Simulation summary

Within DFT (PBEsol), nickel monogermanide in Pmmn, no. 59 is found to have a mass per unit volume of 8.550 g/cm^3, a ⟨d_NN⟩ of 2.353 angstrom, a length of lattice vector a of 3.196 angstrom, a lattice parameter b of 3.316 angstrom, a lattice parameter c of 4.813 angstrom and a Ge-site bond length averaged over the 6 nearest neighbours of 2.438 angstrom.

Within WC, lead diselenide in Pnnm, no. 58 (remark: doubtful: the gap is so narrow that the bands may be crossed or inverted) is found to have a calculated band gap E_g of 0.14 eV.